Al1 Ga1 N1 P1 (space group P3m1), ε_biax = -3% in the (10-10) plane, all other strains zero by PBEsol -> lowest q = 0 optical phonon frequency ν_opt (minus sign if imaginary) 99.92 cm⁻¹
Ir1 W1 (space group P4/mmm) by PBEsol -> density of states within about 0.2 eV of the Fermi energy 0.445 states/eV per atom, Fermi-surface average of vF 7.727 10⁵ m/s
Fe4 Ni2 Pt1 (space group R-3m) by EAM (force field) -> volume 11.5 Å³ per atom
InGaO3 (space group R32) by HSE06@PBE -> computed band gap 3.20 eV; vs measured: InGaO3 (β-Ga2O3 type, C2/m): band gap = 3.3 eV (approximate)